Simulation summary

## YCuS2 in P2_1/c, #14
DFT-PBE results
magnetic moment: 0.0 μB/atom

## beta-zinc pyrophosphate in C2/m, #12
DFT-HSE06 results
magnetic moment: 0.0 μB/atom